First-principles data

[HSE06@PBE] 2H-SiC (#186), (10-10) surface, 5.3 Å slab, dangling bonds saturated with H: electron affinity χ = 1.27 eV
[DFT (LDA)] SnGe3 (#156), P on the Sn site (next to 1 Ge and 3 Sn), 11.1% P doping: electronic density of states near the Fermi level (within about 0.4 eV) = 0.163 states/eV per atom